A vacancy on the O sublattice of monoclinic ZrO2 (threefold O site, charge +2, no free-carrier scattering, 1e20 defects/cm³, averaged over directions) was studied in PBEsol (partly with r2SCAN force constants) + T-matrix and Boltzmann transport (remark: the same calculation in r2SCAN missed its lab check on dopants that give free carriers; the defect's scattering is probably a little low; the host's anharmonic force constants fit less well than usual; a lower structure may have been missed; this charge state may not be the stable one), where its reduction in lattice thermal conductivity at room temperature equals 15 % and its extra thermal resistivity at room temperature equals 17 m K/kW.
In substituting for B (In(B)) in BN in F-43m (neutral, 1e20 defects/cm³) was studied in HSE06 (partly with r2SCAN force constants) + T-matrix and Boltzmann transport (remark: the same calculation in r2SCAN missed its lab check; from a small supercell, whose images affect the defect strongly), where its reduction in lattice thermal conductivity at room temperature equals 65 % and its extra thermal resistivity at room temperature equals 2.0 m K/kW.
Within PBEsol (partly with r2SCAN force constants) + T-matrix and Boltzmann transport, P substituting for O (P(O)) in ZnInGaO4 in R3m (ordered model, (3 Ga + 1 Zn)-coordinated O site, charge -1, no free-carrier scattering, 1e20 defects/cm³, averaged over directions) (remark: the same calculation in r2SCAN missed its lab check on dopants that give free carriers; the defect's scattering is probably a little low; the real, disordered material conducts heat much less well; probably a little high, from the phonon mesh) is found to have a reduction in lattice thermal conductivity at room temperature of 31 % and an extra thermal resistivity at room temperature of 20 m K/kW.
Sb substituting for As (Sb(As)) in zinc-blende GaAs in F-43m (neutral, 1e20 defects/cm³) was studied in r2SCAN + T-matrix and Boltzmann transport (remark: this method missed its lab check), where its reduction in lattice thermal conductivity at room temperature equals 18 % and its extra thermal resistivity at room temperature equals 5.2 m K/kW.